Calculated properties

compound	symmetry	case	functional	result
AlIn₃NPAs₂	Amm2	-	HSE	average DOS within approximately ±0.4 eV of the Fermi level 0.084 states/eV per atom
TiNbSe	P4/nmm	-	r2SCAN+SOC	average DOS within approximately ±0.4 eV of the Fermi level 0.613 states/eV per atom
LaLuAg₂Cu₂Zn₆	Imm2	-	HSEsol	average DOS within approximately ±0.4 eV of the Fermi level 0.385 states/eV per atom
HfZr₄Cu	P4/mmm	-	r²SCAN	average DOS within approximately ±0.4 eV of the Fermi level 1.078 states/eV per atom
Ir₆Zn₃ZrAl₂	Immm	(100) plane strained biaxially by +1.5%	HSE	average DOS within approximately ±0.4 eV of the Fermi level 0.179 states/eV per atom; E(ε) − E(0) 8.189 meV atom⁻¹; mean in-plane stress (negative in compression) 5.984 GPa
MgYZn₂In	F222	-	HSE	average DOS within approximately ±0.4 eV of the Fermi level 0.395 states/eV per atom; highest Γ-point phonon frequency of the simulation cell 275.8 cm-1
Fe2Al3	P-3m1	-	HISS	average DOS within approximately ±0.4 eV of the Fermi level 0.202 states/eV per atom; maximum atom-resolved spin moment 2.808 μB
Cu10SnGe	C2/m	at 3 GPa	HSE	average DOS within approximately ±0.4 eV of the Fermi level 0.216 states/eV per atom
PdPtNi₈	P4/m	-	PBEsol+SOC	average DOS within approximately ±0.4 eV of the Fermi level 1.518 states/eV per atom; maximum atom-resolved spin moment 0.662 μB; maximum absolute local orbital moment 0.105 μB
ZrW₅N₆	P3̄m1	-	rVV10	average DOS within approximately ±0.4 eV of the Fermi level 0.562 states/eV per atom
SrMgPdSnGe	C2221	-	HISS	average DOS within approximately ±0.4 eV of the Fermi level 0.312 states/eV per atom; mixing energy relative to SrMgPdGe₂ and SrMgPdSn₂ in the I4̄m2 structure 5.279 meV atom⁻¹
Y10CuAu	I4/mmm	on the lattice of La10CuAu	r²SCAN	average DOS within approximately ±0.4 eV of the Fermi level 1.546 states/eV per atom